| formula | case | theory | remark | result |
|---|---|---|---|---|
| thermal ALD cycle RhCl3 / purge / Si2H6 / purge for Rh on Rh(111) | doses: 10 Pa for 2 s then 100 Pa for 10 s, with 5 s purges | a mean-field microkinetic model on rev-vdW-DF2 (worse than guessing on published processes) | this model missed its lab check; some by-products' volatility is assumed; by-products leave only because the model's crowding weakens their binding; self-limited growth, with solid RhSi favoured; growth may be false, as a reactant would probably just condense | net growth per cycle (GPC) of Rh at 100 °C 3.4 atoms/nm² |
| thermal atomic layer deposition of RhSi from cyclopentadienylrhodium dicarbonyl and then SiH3CH3 on the silicon-terminated RhSi(011) surface (MnP structure, b < a < c) | doses: 10 Pa for 2 s then 100 Pa for 10 s, with 5 s purges | a mean-field microkinetic model on RPBE//rev-vdW-DF2 (worse than guessing on published processes) | this model missed its lab check; the model has no sink for the precursor's carbon, so any that stays limits growth; no growth of RhSi, with solid C favoured; that may be false, as this functional puts deposition too far uphill; not yet steady | net growth per cycle (GPC) of Rh at 100 °C 0.00 atoms/nm²; net growth per cycle (GPC) of Si at 100 °C 0.0066 atoms/nm²; net growth per cycle (GPC) of Rh at 400 °C 0.025 atoms/nm²; net growth per cycle (GPC) of Si at 400 °C 0.033 atoms/nm² |